DFT results

Cu3 La1 in #62 was studied in r²SCAN, where its absorption cross section per unit volume of a small sphere in water from 400 to 700 nm equals 18 μm²/μm³ and its absorption cross section per unit volume of a small sphere in water from 700 to 1350 nm equals 4.5 μm²/μm³.